Crystal; Case; Method; Remark; Lowest harmonic normal-mode frequency within the band [cm^-1]; ω_harm (highest mode of the band) [cm^-1]; Harmonic wavenumber for polarization perpendicular to the surface [cm^-1]; Harmonic vibrational frequency (E ∥ surface) [cm^-1]
Q³ α-cristobalite SiO₂(101) surface (4.9 SiOH nm⁻²); band of the antisymmetric C-H stretch of CH3 bonded to Ga (4 modes per cell) at the reacting site after the step O-SiMe3* + GaMe3 → O-GaMe2* + SiMe4 (earlier: SiMe3(NMe2) binds at O-H and loses NMe2 as HNMe2), 1.6 nm² supercell; r2SCAN+rVV10; "such values missed their lab check in r2SCAN+rVV10; the product may have lower forms"; 3107; 3127; 3116; 3110